With ωB97M-V/C-PCM//B3LYP-D4, we obtain for the oxidative attack of H2O2 on the Si–Si bond of Si(SiH3)3–SiH3 (a cluster representing silicon) in water (3 further explicit waters, etchant at 1 mol/L, multistep oxidation) (remark: this method missed its lab check; in ωB97M-V/SMD it lies below a neighboring minimum, so is no barrier from that side) a free energy of TS1 with respect to the isolated reactants at 25 °C (Si–O formation with 2 H transfers) of 111.5 kJ/mol.

Calculations on the reaction O-H* + Hf(MeCp)2Me2 → O-Hf(MeCp)Me2* + MeCpH (Hf(MeCp)2Me2 = dimethylbis(methylcyclopentadienyl)hafnium) at a full inhibitor layer of aniline (bound by aniline + OH* → C6H6N* + H2O; 4.2 per nm²) on amorphous HfO2 with 6.7 OH/nm² (1.19 nm² cell, gas at 10 Pa) with transition-state theory on rev-vdW-DF2//r²SCAN+rVV10 (remark: not checked against measurements; crowded by its periodic images; from a constrained structure, not a true saddle; one patch of a glass that a learned potential made; the final products' energy is unknown; with estimated vibrations) yield a lg(r_net / s⁻¹) per site, competing pathways excluded, T = 150 °C of -74.1, a lg(r_net / s⁻¹) per site, competing pathways excluded, T = 250 °C of -60.5 and a lg(r_net / s⁻¹) per site, competing pathways excluded, T = 350 °C of -51.2.

Calculations on CHOH(a) → CH(a) + OH(a) on the molybdenum (110) surface with harmonic transition-state theory on RPBE//rev-vdW-DF2 yield a log10(k_1/s⁻¹), forward step, T = 200 °C of 11.8, a log10(k_1/s⁻¹), forward step, T = 300 °C of 12.1, a log10(k_1/s⁻¹), forward step, T = 400 °C of 12.3 and a log10 of the reverse rate constant in s⁻¹ at 300 °C, per site at unit coverages of -6.6.

With r²SCAN+rVV10, we obtain for the etch step (*Si)SiF3 + H2O(g) → *SiH + SiF3(OH)(g) (H2O breaking the last Si-Si back bond; once the site has reacted with 2 HF) on (2×1)-reconstructed Si(100) carrying one H on every dimer atom (1.18 nm² cell) a ZPVE correction to the activation barrier from the adsorbed state of -0.09 eV, a ZPE correction to the transition-state energy (vs. separated reactants) of -0.02 eV, a ZPE contribution to the adsorption energy of the unreacted adsorbed state of 0.06 eV and a reaction ZPE change, ΔZPE_rxn (separated products minus separated reactants) of -0.01 eV.

Calculations on a neutral Mg atom interacting with a neutral S atom in vacuum (lowest electronic state found) with scalar-relativistic r²SCAN yield a highest occupied molecular orbital energy at a separation of 0.9 Å of -5.75 eV, a highest occupied molecular orbital energy at a separation of 1 Å of -5.62 eV, a highest occupied molecular orbital energy at a separation of 1.1 Å of -5.58 eV, a highest occupied molecular orbital energy at a separation of 1.2 Å of -5.62 eV, a highest occupied molecular orbital energy at a separation of 1.3 Å of -5.73 eV and a highest occupied molecular orbital energy at a separation of 1.4 Å of -5.88 eV.

With rev-vdW-DF2//r²SCAN+rVV10, we obtain for the reaction Ga(NMe2)2* + F* + HNMe2(g) → Ga(NMe2)3* + HF(g) at a top Ga atom (originally bonded to 3 F and 2 O) on fluorinated β-Ga2O3(010), with 11.6 F per nm² (1.37 nm² cell) (remark: not checked against measurements; a state may be metastable; the surface is metastable, as it has a lower form) a reaction energy for uptake of the ligand of 0.69 eV.

With PBEsol, we obtain for substitutional Ga (Ga_{C}) in C (Fd-3m) (charge -1) a Ga–C distance to the 4 nearest C neighbors of 1.77 Å and a k_stretch(Ga–C) for the 4 nearest C atoms of 26.1 eV/Å².

Calculations on the reaction Ir(acac)2* + H* → Ir(acac)* + Hacac* on Al/Ir-terminated IrAl(110) (Hacac: acetylacetone (enol), acac: acetylacetonate) with RPBE//rev-vdW-DF2 (remark: this method puts whole depositions too far uphill) yield a reaction energy for separately adsorbed reactants and products of 0.08 eV.

With r2SCAN, we obtain for an extra Cs atom in organosilicate glass (SiCOH) with CH2 as a quarter of its bridges (charge +1, mean over cells) (remark: not checked against measurements; the glass is a bond-switching model; a lower path may be missing) a barrier for 10 Å migration out of its deepest site of 1.49 eV.

Calculations on HCl on an otherwise clean Ag(111) surface (coverage 0.87 per nm², intact) with r²SCAN+rVV10 yield a distortion energy of the surface on adsorption of 0.00 eV, a molecular deformation energy on adsorption of 0.01 eV, an adsorbate-slab interaction energy, excluding deformation energies of -0.25 eV, an E_c^nl contribution to E_ads of -0.14 eV, a change in vibrational zero-point energy (ZPE) due to adsorption of 0.01 eV and a highest-frequency harmonic mode of the adsorbate of 2694 1/cm.

Calculations on Pd on Ta's site in amorphous Ta2N (mean over sites) with RPBE on r²SCAN geometries (remark: not checked against measurements; a learned potential made the glass; only 2 sites gave a value; sites were chosen for an easy hop of the host's atom) yield an E_m (hop into adjacent Ta vacancy) of 0.26 eV.

With HSE06 + Boltzmann transport with a constant relaxation time, we obtain for YMoC2 (Pnma) (r2SCAN structure, axes b < a < c) (remark: the same calculation in r2SCAN missed its lab check on Hall coefficients for a constant mean free path; the mean Hall coefficient's sign depends on the scattering that is assumed) an ordinary low-field Hall coefficient R_H for B ∥ a at 295 K (negative for electrons) of 4.86 ×10⁻¹⁰ m³/C, an ordinary low-field Hall coefficient R_H for B ∥ b at 295 K (negative for electrons) of -2.63 ×10⁻¹⁰ m³/C, an ordinary weak-field Hall coefficient at 295 K with the field along the c axis (negative for electron-like carriers) of 6.98 ×10⁻¹⁰ m³/C and an ordinary R_H at 295 K (low-field limit, directional average, negative if electron-like) of 3.07 ×10⁻¹⁰ m³/C.

Calculations on the Ti(HI)(NH)I* fragmentation step giving Ti(NH)I* + HI* on a TiN(100) slab with an N/Ti mixed termination with r²SCAN+rVV10//rev-vdW-DF2 (remark: this method puts whole depositions too far uphill) yield a reaction energy for separately adsorbed reactants and products of 0.22 eV.

Calculations on Heusler InMgNi2 with PBEsol yield a lattice parameter along the a axis of 6.097 Å. When it is measured, a = 6.167 Å (Cu2MnAl type).

With r2SCAN, we obtain for an O atom (bonded to 3 In; 1.54 Å from the defect) at an O vacancy holding two H (charge +2; as one H on metal and a hydroxyl; the missing O was bonded to 3 In and 1 Ga; nearest metals In at 2.1 Å, Ga at 2.1 Å, In at 2.4 Å, In at 2.6 Å and In at 3.3 Å) in amorphous In-Ga-O with In:Ga = 2:1 (remark: not checked against measurements; a learned potential made the glass; without the cell's charged background, about 0.2 eV higher per unit of positive charge; with the core hole its sign may differ) a ΔE_B(O 1s, initial state) with respect to the pristine-film O average of -0.10 eV and an initial-state contribution to the O 1s binding energy shift, referenced to the same atom with no defect present of 0.29 eV.

With r²SCAN+rVV10, we obtain for the reaction N-H* + Mo(cht)(CO)3 → N-Mo(CO)3(cht·H)* (Mo(cht)(CO)3 = tricarbonyl(cycloheptatriene)molybdenum) on AlN(0001) slab in which three of every four top aluminum atoms carry NH2 and the fourth carries NH3 (1.00 nm² cell) (remark: not checked against measurements; the polar slab has an unscreened field) a reaction energy from the separated reactants to the adsorbed products, with the surface annealed of 1.17 eV.

Calculations on an In atom (with a share of the trapped electrons; neighbours O at 2.09, 2.19, 2.24, 2.42 and 2.45 Å; nearest metal Zn at 2.76 Å; 4.7 Å from the defect) at interstitial H (charge -1; as a hydroxyl; nearest metals Zn at 2.4 Å, Ga at 2.5 Å, Ga at 2.7 Å, Zn at 2.9 Å and Zn at 2.9 Å) in a-InGaZnO4 with HSE06 ΔSCF on r²SCAN geometries (remark: not checked against measurements; a learned potential made the glass; it may ionize in a larger cell; metals trap two of the electrons, and in HSE06 such forms are almost never as stable as charge +1; without the cell's charged background, about 0.2 eV higher per unit of positive charge) yield an In 3d XPS binding energy shift vs. the mean over In atoms in the defect-free film of -0.87 eV.

Calculations on the reaction O-H* + Hf(NMe2)4 → O-Hf(NMe2)3* + HNMe2 (Hf(NMe2)4 = tetrakis(dimethylamido)hafnium) at a full inhibitor layer of CF3COOH (bound by CF3COOH + OH* → C2O2F3* + H2O; 3.4 per nm²), less one molecule per cell, on amorphous SiO2 with 4.1 OH per nm² (1.45 nm² cell, gas at 10 Pa) with transition-state theory on rev-vdW-DF2//r²SCAN+rVV10 (remark: not checked against measurements; from a constrained structure, not a true saddle; one patch of a glass that a learned potential made; the slab has a lower form; with estimated vibrations) yield a base-10 logarithm of the unimolecular rate constant from the adsorbed state in s⁻¹ at 250 °C of 4.9.

With B3LYP-D4/C-PCM, we obtain for the transition state in the aqueous cleavage of the Si-H bond of Si(BH3⁻)(SiH3)(OH)-H (a cluster model of silicon with boron) by HF2⁻ (3 further explicit waters, etchant at 1 mol/L, direct path with no adduct; at this point: Si-F forms, Si-H breaks and H transfer) (remark: continuum solvation is poor at so high a charge) a r(Si–H_leaving) of 1.881 Å, a magnitude of the unstable-mode frequency of 373 1/cm, a r(Si–F, forming) of 1.821 Å and an attack angle relative to the bond to the leaving group of 166 °.

Calculations on gaseous OsF2⁺ (sextet, cation of: osmium difluoride) with r²SCAN-D4//ωB97X-D3(BJ) yield an E_elec(S = 3/2) − E_elec(S = 5/2) of 0.27 eV.

Calculations on the electron-induced dipolar dissociation of gaseous CClI3 into I⁻ and CClI2⁺ with CCSD(T)//ωB97X-D3(BJ) (remark: not checked against measurements) yield a thermochemical threshold E_th(0 K) of 6.25 eV.

Calculations on the reaction Si-O + NH3 → Si-NH2 + H-O of one molecule with one Si-O bond in MgSiO3 (amorphous) (at one 1.65 Å bond picked for a low transition state, with the attacked Si bonded to 4 O, and the leaving O to 1 Si and 2 Mg at angles of 93° and 113° to the bond) with transition-state theory on r²SCAN+rVV10 (remark: not checked against measurements; a learned potential made the glass; other bonds change too; the search is unsure in glasses with a metal; the highest of 2 saddles; includes the molecule's move from another atom, where it may react more easily; rough, as the saddle's unstable mode wasn't resolved; no tunnelling or back reaction) yield a log10 rate coefficient (s⁻¹, molecule already at the bond, 400 °C) of -1.6 and a log10 rate coefficient (s⁻¹, molecule already at the bond, 900 °C) of 4.5.

Calculations on the aqueous conversion of [Zr(NO3)(OH)3(H2O)2] (distorted octahedral, singlet, ligand bound by 1 O) to [Zr(NO3)(OH)3(H2O)] (octahedral, singlet, ligand bound by 2 O) (balanced by liquid water; ligand, in any protonation state: nitrate) with PBE0-D3(BJ)/SMD//B3LYP-D4 with no outer waters (remark: not checked against measurements) yield a standard Gibbs free energy change at 25 °C of 0.1 kJ/mol.

Calculations on intact Si–O bond near the amorphous SiO2/amorphous InGaZnO4 interface (0.1 Å into the amorphous InGaZnO4 from interface 2, total charge 0, reaction: Si-O + HF → Si-F + H-O) with HISS + transition-state theory with a kT/h prefactor (remark: one path at one site in one model; may include a change elsewhere in the stack; not checked against measurements) yield a base-10 logarithm of the zero-point-corrected forward rate in s⁻¹ at 125 °C of -4.9, a base-10 logarithm of the zero-point-corrected forward rate in s⁻¹ at 400 °C of 2.6, a log10 of the reverse-reaction rate per second with zero-point vibrational energy correction, 125 °C of -1.3 and a log10 of the reverse-reaction rate per second with zero-point vibrational energy correction, 400 °C of 4.7.

Calculations on B2Ir3La (P6/mmm) (r2SCAN structure) with r²SCAN with spin–orbit coupling yield a Sharvin conductance per unit area through the (0001) plane of 0.544 ×10¹⁵ S/m², a Sharvin conductance per unit area through the (10-10) plane of 0.324 ×10¹⁵ S/m², a Sharvin conductance per unit area through the (11-20) plane of 0.324 ×10¹⁵ S/m² and a Sharvin conductance per unit area through the (10-11) plane of 0.497 ×10¹⁵ S/m².

Calculations on the reaction Si-H + HF → Si-F + H2 of one molecule with one Si-H bond in a-SiCN:H with 39 at.% H (modeled as Si36N22C28H54) (at one 1.5 Å bond picked for a low product, with the attacked Si bonded to 1 H, 2 N and 1 C, and the leaving H to 1 Si) with transition-state theory on r²SCAN+rVV10 (remark: not checked against measurements; the glass is a bond-switching model; may be several orders of magnitude too high; no tunnelling or back reaction) yield a log10 rate coefficient (s⁻¹, molecule already at the bond, 25 °C) of -10.2 and a log₁₀ k_eff (effective rate per bond in s⁻¹, equilibrium with 1 bar gas, 25 °C) of -10.5.

Calculations on interstitial Fe in ZrO2 (P42/nmc) with DD-RSH-CAM yield a shortest Fe–O separation, defect charge +6 of 1.80 Å, a shortest Fe–O separation, defect charge +5 of 1.90 Å, a shortest Fe–O separation, defect charge +3 of 1.94 Å, a shortest Fe–O separation, defect charge +2 of 1.98 Å, a shortest Fe–O separation, defect charge +1 of 2.10 Å and a shortest Fe–O separation, defect charge 0 of 2.09 Å.

Calculations on the polar o-phase of Hf0.5Zr0.5O2 (Pca2_1) with Si substituting 6.25% of the cations and 1.56% of the O sites left vacant without charge compensation (stress-free, one quasi-random Hf15Zr15Si2O63 cell, single domain, axis 1 the long one and 3 along the polarization as counted from fluorite) with HSE06 (remark: not checked against measurements; the polar phase is strongly distorted) yield an e33 piezoelectric coefficient of -1.86 C/m2, an e31 piezoelectric coefficient of -2.42 C/m2, an e32 piezoelectric coefficient of -1.54 C/m2, an e15 piezoelectric coefficient of -0.48 C/m2 and an e24 piezoelectric coefficient of 0.48 C/m2.

Calculations on the reaction CH3N* → CH2N* + H* on W(110) with harmonic transition-state theory on optB88-vdW//rev-vdW-DF2 (remark: the same calculation in rev-vdW-DF2 missed its lab check on barriers) yield a log10(k_1/s⁻¹), forward step, T = 200 °C of 7.2, a log10(k_1/s⁻¹), forward step, T = 300 °C of 8.1, a log10(k_1/s⁻¹), forward step, T = 400 °C of 8.7 and a log10 of the reverse rate constant in s⁻¹ at 300 °C, per site at unit coverages of 6.6.

Calculations on the reaction H(surface) + 1/2 F2(g) → F(surface) + 1/2 H2(g) on 4H-SiC(0001), with one H on each top Si atom, after replacing 1.0 H per nm² by F (0.98 nm² cell) with r²SCAN+rVV10 (remark: this method missed its lab check on metals; on the hexagonally stacked one of this polytype's two terraces) yield an average reaction energy from zero to this coverage of -4.22 eV.

With PBEsol on HSE06 geometries, we obtain for an interstitial H atom (H_{i}) in GaP (charge 0, spin 1/2, about C3v symmetry, nucleus: P with 4 Ga at 2.36 to 2.37 Å, 2.37 Å from the atom with the most spin, mean of 3 alike) (remark: this charge is never the stable one; the isotropic part lacks core polarization; in a test radical the isotropic part was over 25% off the all-electron value) an isotropic hfcc a(³¹P) of 68.3 MHz and a ³¹P dipolar HFC A_dip (A∥ = A_iso + 2A_dip) of 11.4 MHz.

Calculations on the gas-phase EI fragmentation pathway SnBrI + e⁻ → SnI + Br⁺ + 2e⁻ with CCSD(T)//ωB97X-D3(BJ) (remark: not checked against measurements) yield a thermochemical threshold E_th(0 K) of 14.91 eV.